Computed values

At the HSE06+D3 level, MgAl2Se4 (R-3m) shows a computed least direct gap of 2.26 eV, a computed band gap with spin-orbit coupling of 2.12 eV, a density of 4.08 g/cm³ and an energy above competing phases of 43 meV/atom.